Computed values

[PBEsol] Ta3V2C5 (Immm), (001) surface, 23.0 Å film: density of states within about 0.2 eV of the Fermi level = 0.521 states/eV per atom
[PBEsol+D3] TlBi (F-43m): density of states within about 0.2 eV of the Fermi level = 0.245 states/eV per atom, mean Fermi velocity = 7.009 10⁵ m/s
[RPBE] Al, (311)-cut slab, ~11 Å thick: density of states within about 0.2 eV of the Fermi level = 0.422 states/eV per atom
[r2SCAN] TiNbO4 (Cmmm): density of states within about 0.2 eV of the Fermi level = 0.552 states/eV per atom